{"compound": "CuNaKCl₃", "space_group": "Cmcm", "method": "DFT (r2SCAN)", "density of states effective mass for electrons [m_0]": 0.42, "300 K effective density of conduction-band states N_C [cm⁻³]": 6.9e+18, "energy distance from the lowest conduction band to the next [eV]": 1.09, "hole eff. mass [m_0]": 9.1, "m*_DOS,h [m_0]": 15, "effective density of states for holes at room temperature [cm⁻³]": 1.4e+21}